Calculated properties

crystal & space group & case & theory & result \\
\hline
cubic Ti$_3$Sn & Pm$\bar{3}$m & uniaxial [001] strain of +1.5% & SevenNet-l3i5 (machine-learned potential) & elastic strain energy 0.498 meV/atom; tension-positive uniaxial stress 0.605 GPa \\
Cu4OS & P-43m & -1% uniaxial strain along [111] & PET-OMAD-S+D3(BJ) (machine-learned potential) & elastic strain energy -0.206 meV/atom; tension-positive uniaxial stress 0.354 GPa \\
monoclinic SnGeSiN$_4$ & Pm & under biaxial strain of -2% in the (001) plane & PET-OMAD-S (machine-learned potential) & elastic strain energy 9.417 meV/atom; ⟨σ$_∥$⟩ (tension positive) -5.889 GPa \\
tetragonal Hf$_3$Nb$_2$O$_{10}$ & I4/mmm & under biaxial strain of +2.4% in the (001) plane & PET-MAD-S 1.6 (machine-learned potential) & elastic strain energy 23.45 meV/atom; ⟨σ$_∥$⟩ (tension positive) 14.43 GPa \\